PET-OMat-S (machine-learned potential) gives Ga2AlP3 (Imm2) a Voigt–Reuss–Hill shear modulus of 48.82 GPa and a Hill-averaged Young's modulus of 121.0 GPa.

Experiment gives FeS (pyrrhotite-α) a formation enthalpy of -100 kJ/mol (298 K). rev-vdW-DF2 gives FeS (P4/nmm) a formation energy per atom of -0.6 eV atom⁻¹.